gaseous Se(OEt)2⁻ (doublet, anion of: diethoxoselenium) was studied in ωB97X-D3(BJ), where its zero point energy (ZPE) equals 3.766 eV.
gaseous AlOCl⁺ (doublet, cation of: chlorooxoaluminium) was studied in ωB97X-D3(BJ), where its zero point energy (ZPE) equals 0.113 eV.
gaseous AlMe(NCO)⁺ (singlet, cation of: (isocyanato)(methyl)aluminium) was studied in ωB97X-D3(BJ), where its zero point energy (ZPE) equals 1.366 eV, its lowest vibrational frequency in the harmonic approximation equals 64 1/cm and its highest vibrational frequency in the harmonic approximation equals 3162 1/cm.
gaseous MgF2⁻ (doublet, anion of: magnesium difluoride) was studied in ωB97X-D3(BJ), where its zero point energy (ZPE) equals 0.084 eV.
gaseous n-C4F9⁻ (singlet, anion of: nonafluorobutyl radical) was studied in ωB97X-D3(BJ), where its zero point energy (ZPE) equals 1.297 eV.
gaseous CF3C≡CH (name: 3,3,3-trifluoropropyne) was studied in ωB97X-D3(BJ), where its zero point energy (ZPE) equals 0.921 eV, its lowest vibrational frequency in the harmonic approximation equals 185 1/cm and its highest vibrational frequency in the harmonic approximation equals 3477 1/cm.
gaseous Co(acac)⁻ (quartet, anion of: (acetylacetonato)cobalt) was studied in ωB97X-D3(BJ), where its zero point energy (ZPE) equals 3.040 eV.
gaseous TiOF2⁻ (doublet, anion of: difluorooxotitanium) was studied in ωB97X-D3(BJ), where its zero point energy (ZPE) equals 0.163 eV.
gaseous Ti(NH3)⁺ (quartet, cation of: amminetitanium) was studied in ωB97X-D3(BJ), where its zero point energy (ZPE) equals 1.031 eV, its lowest vibrational frequency in the harmonic approximation equals 287 1/cm and its highest vibrational frequency in the harmonic approximation equals 3555 1/cm.
Within ωB97X-D3(BJ), gaseous MoCp2Br2⁺ (doublet, cation of: dibromobis(cyclopentadienyl)molybdenum) is found to have a zero point energy (ZPE) of 4.790 eV.
Within ωB97X-D3(BJ), gaseous Ge(GeH3)Cl3 (name: trichloro(germyl)germane) is found to have a zero point energy (ZPE) of 0.775 eV, a lowest vibrational frequency in the harmonic approximation of 75 1/cm and a highest vibrational frequency in the harmonic approximation of 2221 1/cm.
gaseous Ge(CH2Ph)Cl3⁻ (doublet, anion of: (benzyl)trichlorogermane) was studied in ωB97X-D3(BJ), where its zero point energy (ZPE) equals 3.336 eV.
gaseous ScCl2(NCO)⁺ (doublet, cation of: dichloro(isocyanato)scandium) was studied in ωB97X-D3(BJ), where its zero point energy (ZPE) equals 0.385 eV, its lowest vibrational frequency in the harmonic approximation equals 25 1/cm and its highest vibrational frequency in the harmonic approximation equals 1983 1/cm.
Within ωB97X-D3(BJ), gaseous GeMe3(acac)⁺ (doublet, in loosely held pieces, cation of: (acetylacetonato)trimethylgermane) is found to have a zero point energy (ZPE) of 6.019 eV.
gaseous TaCl4(OiPr) (name: tetrachloro(isopropoxo)tantalum) was studied in ωB97X-D3(BJ), where its zero point energy (ZPE) equals 2.838 eV.
gaseous GaCl3(PMe3)⁻ (doublet, anion of: trichloro(trimethylphosphine)gallium) was studied in ωB97X-D3(BJ), where its zero point energy (ZPE) equals 3.212 eV.
Within ωB97X-D3(BJ), gaseous ZrH3Cl (name: chlorotrihydridozirconium) is found to have a zero point energy (ZPE) of 0.502 eV, a lowest vibrational frequency in the harmonic approximation of 348 1/cm and a highest vibrational frequency in the harmonic approximation of 1776 1/cm.
Within ωB97X-D3(BJ), gaseous RuOCl⁻ (quintet, anion of: chlorooxoruthenium) is found to have a zero point energy (ZPE) of 0.083 eV.
Within ωB97X-D3(BJ), gaseous TeHBr⁻ (doublet, anion of: bromohydridotellurium) is found to have a zero point energy (ZPE) of 0.165 eV.
Within ωB97X-D3(BJ), gaseous InMe2(vinyl) (name: dimethyl(vinyl)indium) is found to have a zero point energy (ZPE) of 3.060 eV.
gaseous HfO⁻ (doublet, anion of: hafnium monoxide) was studied in ωB97X-D3(BJ), where its zero point energy (ZPE) equals 0.054 eV and its harmonic wavenumber (ωe) equals 872 1/cm.
gaseous InMeCl2⁺ (doublet, cation of: dichloro(methyl)indium) was studied in ωB97X-D3(BJ), where its zero point energy (ZPE) equals 0.977 eV, its lowest vibrational frequency in the harmonic approximation equals 6 1/cm and its highest vibrational frequency in the harmonic approximation equals 3261 1/cm.
Within ωB97X-D3(BJ), gaseous RuOBr3 (name: tribromooxoruthenium) is found to have a zero point energy (ZPE) of 0.161 eV, a lowest vibrational frequency in the harmonic approximation of 53 1/cm and a highest vibrational frequency in the harmonic approximation of 1065 1/cm.
Within ωB97X-D3(BJ), gaseous MoCp(allyl)(CO)2⁺ (doublet, cation of: (allyl)dicarbonyl(cyclopentadienyl)molybdenum) is found to have a zero point energy (ZPE) of 4.763 eV.
Within ωB97X-D3(BJ), gaseous SnMe3(O2CH) (name: (formato)trimethyltin) is found to have a zero point energy (ZPE) of 3.611 eV.
gaseous Hf(MeCp)Me⁻ (doublet, anion of: methyl(methylcyclopentadienyl)hafnium) was studied in ωB97X-D3(BJ), where its zero point energy (ZPE) equals 3.884 eV.
Within ωB97X-D3(BJ), gaseous AcOtBu (name: tert-butyl acetate) is found to have a zero point energy (ZPE) of 4.755 eV.
Within ωB97X-D3(BJ), gaseous MoMeF5⁻ (doublet, anion of: pentafluoro(methyl)molybdenum) is found to have a zero point energy (ZPE) of 1.258 eV.
gaseous SiF3(OEt)⁻ (doublet, anion of: ethoxytrifluorosilane) was studied in ωB97X-D3(BJ) (remark: the ion is at best metastable), where its zero point energy (ZPE) equals 2.130 eV.
Within ωB97X-D3(BJ), gaseous AlH2(OtBu)⁻ (doublet, anion of: (tert-butoxo)dihydridoaluminium) (remark: the ion is at best metastable) is found to have a zero point energy (ZPE) of 3.750 eV.
Within ωB97X-D3(BJ), gaseous SnMe(NH2) (name: amido(methyl)tin) is found to have a zero point energy (ZPE) of 1.645 eV, a lowest vibrational frequency in the harmonic approximation of 44 1/cm and a highest vibrational frequency in the harmonic approximation of 3700 1/cm.
Within ωB97X-D3(BJ), gaseous TaOCl3⁺ (doublet, cation of: trichlorooxotantalum) is found to have a zero point energy (ZPE) of 0.171 eV, a lowest vibrational frequency in the harmonic approximation of 60 1/cm and a highest vibrational frequency in the harmonic approximation of 727 1/cm.